crystal & space group & system & theory & remark & result \\
\hline
tetragonal SrTiO₃ & #140 & F-for-O substitution complexed with a Mg-for-Ti substitution, charge -1, on the O site with 2 Ti at 1.96 Å and 4 Sr at 2.76 Å, atom: Mg with 5 O at 1.99 to 2.02 Å and 1 F at 2.00 Å, part of the defect & r²SCAN & - & Bader charge of Mg (ground state) 1.67 e \\
beta-Si₃N₄ & #176 & Mg-for-Si substitution complexed with a Si antisite on the N site, charge +3, on the N site with 3 Si at 1.73 to 1.74 Å, atom: Mg with 6 N at 2.24 to 2.82 Å and 2 Si at 2.89 Å, part of the defect & r²SCAN & the vacancy's electrons may be shared out unevenly & Bader charge of Mg (ground state) 1.69 e \\
orthorhombic ZrSi₂ & #63 & Mg in an interstitial position & r²SCAN & - & Bader charge of Mg 1.55 e; magnetic moment of Mg 0 μB; relaxation volume 22.1 Å³; shortest Mg-Si distance 2.36 Å; shortest Mg-Zr distance 2.90 Å \\
hexagonal MoC & #187 & vacancy-mediated Mg diffusion, substitutional on the Mo site, paired with V_Mo & r²SCAN & - & Bader charge of Mg (at the transition state) 1.64 e; magnetic moment of Mg (at the transition state) 0 μB; relaxation volume (at the transition state) 0.1 Å³; shortest Mg-C distance (at the transition state) 2.14 Å; shortest Mg-Mo distance (at the transition state) 2.51 Å \\
Mg atom dissolved interstitially in amorphous WSi₂ & - & inserted into the largest voids, then relaxed, average over sites & r²SCAN & a learned potential made the glass & Bader charge of Mg (at rest) 1.62 e; Bader volume of Mg (at rest) 5.4 Å³; magnetic moment of Mg (at rest) 0 μB; distance from Mg to its nearest atom (at rest) 2.57 Å \\
tetragonal IrO₂ & #136 & Mg-for-Ir substitution & r²SCAN & - & Bader charge of Mg 1.76 e; magnetic moment of Mg 0 μB; relaxation volume -0.8 Å³; shortest Mg-O distance 2.01 Å \\
orthorhombic TiSi & #62 & Mg-for-Ti substitution & r²SCAN & - & Bader charge of Mg 1.63 e; magnetic moment of Mg 0 μB; relaxation volume 4.8 Å³; shortest Mg-Si distance 2.58 Å; shortest Mg-Ti distance 3.16 Å \\